First-principles data

clean platinum (111) surface, reaction Mo(cht)(CO)3 → C10H7MoO3* + H* (by C-H scission; Mo(cht)(CO)3 = tricarbonyl(cycloheptatriene)molybdenum), supercell area 1.07 nm², p_gas = 10 Pa by transition-state theory on r2SCAN+rVV10 (remark: this method missed its lab check on sticking probabilities; a lower, reacted state exists; assumes that the H is carried off; crowded by its periodic images; its electronic state is in doubt; the adsorbed molecule has a nearly broken bond) => log10 of the net rate per site in s⁻¹ at 150 °C, ignoring competing reactions 1.3, log10 of the net rate per site in s⁻¹ at 250 °C, ignoring competing reactions 3.6, log10 of the net rate per site in s⁻¹ at 350 °C, ignoring competing reactions 4.1, log10 of the net rate per site in s⁻¹ at 450 °C, ignoring competing reactions 4.1